Q: What does r²SCAN+rVV10 shifted to the HSE06 gap give for AgLiBr<sub>4</sub> [C2/c]?
A: The direct absorption at 589 nm is 42 per μm.

Task: estimate the r²SCAN+rVV10 shifted to the HSE06 gap result for AuBeCsS<sub>2</sub> [Cmme].
Answer: direct absorption at 589 nm 3.1 per μm